- a free-standing (101) film of 5 cation layers cut from tetragonal (P42/nmc) ZrO2, indexed on a 3.6 × 3.6 × 5.2 Å cell, with 3 NH3 taken up on each face per 45 Å² cell: r²SCAN+rVV10 (remark: not checked against measurements; it may have no barrier to the lower form; only metastable) ⟨dM–O⟩ for surface μ_3-O 2.12 Å, ⟨q_Bader⟩ of surface O_3c -1.33 e, ⟨dM–O⟩ for surface μ_4-O 2.20 Å, ⟨q_Bader⟩ of surface O_4c -1.34 e, mean cation–OH bond distance for 2-fold coordinated OH at the surface 2.22 Å, average Bader charge of surface OH bonded to 2 cations -0.74 e
- a free-standing (011) film of 5 cation layers cut from polar orthorhombic (Pmn21) HfO2, indexed on a 3.4 × 5.1 × 3.8 Å cell, with 1 × (OH⁻ added on the positive face and H⁺ added on the negative face) per 43 Å² cell, faces named by its polarization as cut: r²SCAN+rVV10 (remark: not checked against measurements; the film left that phase as it relaxed, and what it became depends on the search) average bond length of 3-fold coordinated O at the positive polar surface 2.14 Å, average q_Bader of O bound to 3 cations (P+ face) -1.33 e, average bond length of 4-fold coordinated O at the positive polar surface 2.18 Å, average q_Bader of O bound to 4 cations (P+ face) -1.34 e, d_avg(OH–cation) for 2-fold coordination at the positive polar surface 2.20 Å, mean atoms-in-molecules (AIM) charge of OH shared by 2 cations on the positively poled face -0.70 e